{"formula": "inverse spinel zinc orthostannate", "sg": "#91", "case": "Li dopant on a Zn site", "xc": "the study of a defect (r2SCAN, against HSE06's band edges, with one trapped carrier's self-interaction removed)", "dopant formation energy ΔEf at EF = E_VBM + Eg/2 [eV]": 0.98}
{"formula": "Y2Hf3Te2", "sg": "#139", "xc": "r²SCAN", "bulk modulus K [GPa]": 79}
{"formula": "Ca10V6O25", "sg": "#174", "case": "Na dopant on a Ca site", "xc": "r2SCAN, against HSE06's band edges", "deepest defect transition level, from the nearer of the VBM and CBM [eV]": 1.52, "dopant acceptor level above the VBM [eV]": 1.52}
{"formula": "Nb2Sn2C", "sg": "#166", "xc": "r2SCAN+rVV10", "total magnetic moment per atom [μ_B/atom]": 0.00}
{"formula": "Ir2Si", "sg": "#62", "case": "(011) surface plane", "xc": "r²SCAN", "electron work function [eV]": 4.97}
{"formula": "Ag3Sn5P6", "sg": "#160", "xc": "r²SCAN", "volumetric mass density [g/cm3]": 6.21, "E_compound − E_competing phases [meV per atom]": 160, "E_coh [eV atom⁻¹]": 3.13, "DOS(EF) [per eV per atom]": 0.27}
{"formula": "ScCoSi", "sg": "#129", "xc": "r²SCAN", "volumetric mass density [g/cm3]": 4.86, "E_compound − E_competing phases [meV per atom]": 40, "E_coh [eV atom⁻¹]": 5.21, "DOS(EF) [per eV per atom]": 0.52}
{"formula": "Zn2InGaAl2Sn2N8", "sg": "#7", "xc": "HSE", "calculated band gap [eV]": 2.34}
{"formula": "PrNiAs2", "sg": "#129", "xc": "GGA-PBEsol", "formation energy [eV atom⁻¹]": -0.91}
{"formula": "Sr3ZrGe2O9", "sg": "P-3m1", "case": "interstitial H", "xc": "r²SCAN", "binding energy Eb of one inserted H atom [eV]": -2.28, "V(host + one H atom) − V(host) [Å³]": 20.0, "change in the cell's net magnetic moment due to a single hydrogen interstitial [Bohr magnetons]": 1}
{"formula": "HgZn2(SH)S2Cl", "sg": "#11", "xc": "HSE06+D3", "formation energy [eV atom⁻¹]": -0.69}
{"formula": "rock-salt lead selenide", "sg": "#225", "case": "neutral vacant Pb site, Pb-rich conditions", "xc": "r2SCAN+rVV10", "ΔEf [eV]": 1.99}